MgCu2SiSe3Te in Cm, (010) surface, 12.2 Å film / optPBE-vdW / EA 4.1 eV
Ca2PbI6 in P-31m, neutral Pb-on-Ca antisite, 27-atom cell / r2SCAN+D3(BJ) / average nearest-neighbor outward relaxation at the defect site 0.093 angstrom / maximum host-atom displacement 0.094 angstrom
TlSe-type In0.5Ga0.5Te, (100) facet, thickness t = 4.1 Å / TM / ionization potential (IP) 5.1 eV
ordered Hf4.5Ti0.5N2 in No. 2, near pair / HSE06 / electronic density of states near the Fermi level (within about 0.4 eV) 0.399 states/eV per atom
BaAuSn in No. 44, (100) facet, thickness t = 7.4 Å / r2SCAN+SOC / electronic density of states near the Fermi level (within about 0.2 eV) 0.559 states/eV per atom
CoPd2Al3 in No. 123, (110) facet, thickness t = 6.2 Å / PBEsol / electronic density of states near the Fermi level (within about 0.2 eV) 0.526 states/eV per atom / spin polarization near E_F -13.19 % / maximum local spin moment 0.365 μB
Ca2LaBiO6 in No. 148, (11-20) facet, thickness t = 6.0 Å / r2SCAN+D3(BJ)-ATM / theoretical band gap 1.8 eV
Zr4NbPd3 in No. 123, (110) facet, thickness t = 7.2 Å / HSE06 / work function φ 3.9 eV
ordered Ge0.3125Si0.6875 in No. 8, neutral V_{Si} center (site 3 of 11), supercell of 32 atoms / AM05 / theoretical HOMO-LUMO energy gap ΔE_HL 0.000 eV
W2Mo5 in No. 139, neutral W_{Mo} center (next to 8 W), supercell of 35 atoms / r2SCAN+D3(BJ) / electronic density of states near the Fermi level (within about 0.4 eV) 0.535 states/eV per atom
SrZnSi in No. 187 / HSE06 / electronic density of states near the Fermi level (within about 0.4 eV) 0.242 states/eV per atom
CaY2Te3 in P-3m1, (11-20) surface, 8.7 Å film / vdW-DF2 / work function φ 3.5 eV
Hf2TiNi2 in No. 71, (001) facet, thickness t = 4.2 Å / LDA / electronic density of states near the Fermi level (within about 0.2 eV) 1.484 states/eV per atom
ordered Ga0.2Al0.8As0.6Sb0.4 in No. 119, (100) facet, thickness t = 8.3 Å / HSE06 / E_surf 0.7 J m⁻²
Nb2GaC MAX phase in No. 194 / HSE06 / electronic density of states near the Fermi level (within about 0.4 eV) 0.330 states/eV per atom
Sn4Ge3Si3 in Cm, neutral Si vacancy (site 1 of 3), 30-atom cell / rSCAN / theoretical HOMO-LUMO energy gap ΔE_HL 0.000 eV